DFT results

Formula	Space group	Functional	Result
Sr₄Fe₃InO₁₂	Im3̄m, cubic	r²SCAN+U	relative change in magnetic moment per unit volumetric strain, (dM/M)/(dV/V) 0.46; bulk modulus under hydrostatic loading 154 GPa
NH₄AuI₃	P1̄, triclinic	r²SCAN+rVV10	D(E_F) with spin-orbit interaction 0.07 per eV per atom
MnTa4Se8	P63/mmc	HSE06	computed band gap 0.00 eV
FeBrO2	P2/c	r²SCAN+U shifted to the HSE06 gap	computed absorption edge offset above E_g 0.45 eV; absorption threshold for vertical transitions at α = 10 μm⁻¹ 1.94 eV; 589 nm absorption coefficient due to k-conserving transitions 11 per μm; ideal solar conversion efficiency of a 0.5 micron thick PV cell without phonon-assisted absorption 18.8 %